{"formula": "InB5P3Sb3", "sg": "P3m1, no. 156", "xc": "DFT-LDA", "density of states within about 0.4 eV of the Fermi level [states/eV per atom]": 0.151}